Crystal & Space group & Case & Theory & Remark & Result \\
\hline
AlMe3 adsorbed on bare InAs(110) & - & molecularly adsorbed at 0.64 per nm² & ωB97M-V//r²SCAN+rVV10 & the same calculation in r2SCAN+rVV10 missed its lab check & adsorption energy (against half a free Al2Me6 molecule) -0.73 eV \\
amorphous InGaZnO4 of low density (5.24 g/cm³) & - & O atom (bonded to 2 Ga and 1 Zn at 1.82 to 2.14 Å), defect-free, quenched sample 3 & LAK on r²SCAN geometries & such values missed their lab check; a learned potential made the glass & quadrupole coupling C_Q of ¹⁷O -5.26 MHz \\
bare α-Al2O3(0001) & - & F atom (bonded to Mo, and to Al of the surface; one of 2 alike) of intact adsorbed MoF6, coverage 0.73 per nm² & PBEsol ΔSCF on r²SCAN+rVV10 geometries & its lab check passed, but had no case like this; partly dissociated, with a bond stretched by over 18%; at best metastable, as a reacted form is lower; a bond of the surface opens & core-level F 1s binding energy (from the vacuum level of the adsorbate-free surface, calibrated to one measured line) 690.95 eV \\
gaseous BMe2(AsH3) & - & name: (arsine)dimethylboron & PBE0-D3(BJ)//ωB97X-D3(BJ) & not checked against measurements; the neutral has a lower form & vertical ionization energy 5.92 eV; adiabatic ionization energy 5.46 eV; adiabatic electron affinity (the anion is rearranged) 3.26 eV \\
ZrO$_{2}$, tetragonal, S.G. P42/nmc, 18.8% of cation sites occupied by Sn & - & zero external stress, random alloy modelled by one Zr$_{26}$Sn$_{6}$O$_{64}$ SQS & r²SCAN+rVV10 & - & effective coordination number of Sn 5.5; mean bond length of Sn 2.055 Å; effective coordination number of Zr 6.4; mean bond length of Zr 2.143 Å; effective coordination number of O 3.1; mean bond length of O 2.126 Å \\
BF$_{3}$ adsorbed on the α-cristobalite SiO$_{2}$ (101) surface (4.9 single silanols nm⁻²) & - & molecularly adsorbed at 0.61 per nm² & RPBE-D3//r²SCAN+rVV10 & the same calculation in r2SCAN+rVV10 missed its lab check & adsorption energy (negative if bound) -0.37 eV \\
the gas-phase dissociative ionization e⁻ + SiMe3(NC4H8) → SiMe2(NC4H8) + CH3⁺ + 2 e⁻ & - & ligand: pyrrolidino & r²SCAN-D4//ωB97X-D3(BJ) & not checked against measurements & thermochemical threshold energy at 0 K 13.69 eV \\
gas-phase dissociative ionization e⁻ + InMe(SH) → In(SH)⁺ + CH3 + 2 e⁻ & - & - & r²SCAN-D4//ωB97X-D3(BJ) & not checked against measurements & thermochemical threshold energy at 0 K 9.27 eV \\
hexagonal B$_{2}$Ti & P6/mmm & Ru at the Ti position (Ru$_{\mathrm{Ti}}$), element-rich limits at μ$_{i}$ = μ$_{i}$(pure element) or where a vacancy formation energy reaches zero, other compounds neglected & PBEsol on r²SCAN geometries & not checked against measurements; may not be converged with the cell's size & solution energy (Ti-rich, Ru from bulk Ru) 3.94 eV; solution energy (B-rich, Ru from bulk Ru) 0.55 eV \\
a-SiO$_{2}$ with OH:Si = 1:6 (Si$_{36}$O$_{75}$H$_{6}$ cell) & - & reaction Si-OH + HCl → Si-Cl + H2O of one molecule with one Si-OH bond, at one 1.62 Å bond picked as typical, with the attacked Si bonded to 4 O, and the leaving O to 1 H and 1 Si at an angle of 122° to the bond, in the product & r²SCAN+rVV10 & the glass is a bond-switching model & distance from the attacked Si to the molecule's Cl 2.02 Å \\
threefold-coordinated Si atom bonded to two Ge and one O close to the interface between a HfO$_{2}$/SiO$_{2}$ bilayer and Si$_{0.75}$Ge$_{0.25}$(001) epitaxially strained to Si & - & 0.4 Å into the Si0.75Ge0.25 from interface 4, the lower (001) face of Si0.75Ge0.25 against SiO2, total charge 0, reaction: Si-H + H2O → Si-OH + H2 & HSE06 & one path at one site in one model; more than one step, with one saddle converged; not checked against measurements & energy of the transition state relative to the neutral passivated site alone and H2O in the gas 1.27 eV \\
NH$_{2}$/NH-terminated amorphous Si$_{3}$N$_{4}$ (4.3 NH$_{2}$/nm², 4.3 NH/nm²) & - & bis(cyclopentadienyl)dimethylhafnium adsorbed on a full inhibitor layer of acetic acid (bound by AcOH + NH2* → C2H3O2* + NH3; 4.3 per nm²), at a gas pressure of 10 Pa, in a 1.16 nm² simulation cell & transition-state theory on rev-vdW-DF2//r²SCAN+rVV10 & not checked against measurements; one patch of a glass that a learned potential made; the slab has a lower form; with estimated vibrations & log10 of the equilibrium fractional coverage by the intact molecule, ignoring reactions (250 °C) -7.6 \\